r2SCAN run on Sr₈Mn₂FeN₈ in C2/m finished: V_zz(Mn) = -2.31 ×10²¹ V/m², manganese electric field gradient (EFG) asymmetry parameter = 0.11, Mn quadrupolar coupling constant C_Q (absolute value) = 18.5 MHz, highest-frequency Mn NQR line = 5.53 MHz, V_zz(Fe) = -18.1 ×10²¹ V/m², iron electric field gradient (EFG) asymmetry parameter = 0.03
r2SCAN run on Hf2TiNi3PdAs4 in Pm finished: V_zz(Ti) = -1.68 ×10²¹ V/m², titanium electric field gradient (EFG) asymmetry parameter = 0.69, Ti quadrupolar coupling constant C_Q (absolute value) = 10.1 MHz, highest-frequency Ti NQR line = 2.05 MHz
r2SCAN run on NiAgSb₂ in P-3m1 finished: V_zz(Sb) = 5.92 ×10²¹ V/m², antimony electric field gradient (EFG) asymmetry parameter = 0.00, Sb quadrupolar coupling constant C_Q (absolute value) = 77.8 MHz, highest-frequency Sb NQR line = 23.3 MHz
r2SCAN run on MgMnCrS₄ in C2/c finished: V_zz(Mg) = 0.28 ×10²¹ V/m², magnesium electric field gradient (EFG) asymmetry parameter = 0.66, Mg quadrupolar coupling constant C_Q (absolute value) = 1.34 MHz, highest-frequency Mg NQR line = 0.375 MHz, V_zz(Mn) = -1.52 ×10²¹ V/m², manganese electric field gradient (EFG) asymmetry parameter = 0.32